Computed values

## K2HOCl in P2_1/m, uniaxially strained by -1% along [001]
DFT-PBEsol results
frequency of the lowest Γ-point optical mode (negative values denote imaginary frequencies): 57.29 cm⁻¹
direction-averaged optical dielectric constant: 2.433
long-wavelength index of refraction (isotropic average): 1.560

## Rb2HgO2 in I4/mmm, ε_biax = -2% in the (110) plane
DFT-PBEsol results
frequency of the lowest Γ-point optical mode (negative values denote imaginary frequencies): 53.01 cm⁻¹
lattice thermal conductivity at 300 K, averaged over x, y and z: 2.325 W/mK
in-plane (⊥ c) lattice thermal conductivity at 300 K: 1.875 W/mK
κ_ph ∥ c at 300 K: 3.222 W/mK
average lattice thermal conductivity of the isotopically pure crystal at 300 K: 2.333 W/mK

## Cr6O in P-31m
DFT (LDA) results
frequency of the lowest Γ-point optical mode (negative values denote imaginary frequencies): 113.0 cm⁻¹

## InGa3P3Sb in Pm
DFT-PBEsol results
frequency of the lowest Γ-point optical mode (negative values denote imaginary frequencies): 42.78 cm⁻¹

## BaSr2AlO in P4/mmm
DFT-PBEsol results
frequency of the lowest Γ-point optical mode (negative values denote imaginary frequencies): 63.42 cm⁻¹

## CaAu3SnGe in P-6m2
rev-vdW-DF2 results
frequency of the lowest Γ-point optical mode (negative values denote imaginary frequencies): -58.33 cm⁻¹

## YSi in Cmcm, lattice parameters set to LuSi values
DFT-r2SCAN results
frequency of the lowest Γ-point optical mode (negative values denote imaginary frequencies): 171.2 cm⁻¹

## LaNi2Ga2 in I4/mmm
optPBE-vdW results
frequency of the lowest Γ-point optical mode (negative values denote imaginary frequencies): 43.41 cm⁻¹